Computed values

When 4H-SiC (P63mc) with V on 1.56% of the Si sites (7.6×10²⁰ cm⁻³) (periodic array of neutral dopants, site beside 4 C (quasi-cubic), at the undoped r2SCAN lattice, site symmetry m, no spin-orbit coupling) is calculated with LAK on r2SCAN geometries (remark: not checked against measurements; another form is close in energy, and other methods may prefer it), the calculated average energy of the second-lowest in-gap majority-spin V d state, referenced to the valence band maximum is 2.02 eV, the calculated bottom of the second-lowest majority-spin V d level in the gap (above the valence band edge) is 1.98 eV, the calculated top of the second-lowest majority-spin V d level in the gap (above the valence band edge) is 2.05 eV, the occupation of the second-lowest majority-spin V d level in the band gap is 0.0 % and the share on V of the second-lowest majority-spin V d level in the gap is 86 %.